DFT results

| Crystal | Symmetry | Functional | Density of states within about 0.4 eV of the Fermi level [states/eV per atom] |
|---|---|---|---|
| Pd4NiAgSn2 | P4/nmm, no. 129 | WC | 0.581 |